DFT results

Within DFT-r2SCAN, Fe2Co in I4/mmm is found to have a bulk modulus of 196 GPa.
the tetragonal Zr$_{3}$Th$_{2}$Si$_{4}$ (110) surface in P4$_{1}$2$_{1}$2, No. 92 was studied in RPBE (remark: on (110), next to Th and Zr), where its barrier to splitting adsorbed N2 in RPBE equals 0.83 eV and its transition-state energy for splitting N2 in RPBE equals -1.209 eV.